First-principles data

formula	symmetry	case	functional	remark	isotropic ¹⁷⁷Hf hyperfine coupling a [MHz]	axial ¹⁷⁷Hf hyperfine coupling b (A∥ = a + 2b) [MHz]
monoclinic HfO2	P21/c	In on Hf's site next to interstitial Li, charge +1, spin 1/2, about C1 symmetry, nucleus: Hf with 7 O at 2.05 to 2.24 Å, 3.56 Å from the atom with the most spin	r2SCAN on HSE06 geometries	the isotropic part lacks core polarization	-11.9	-0.40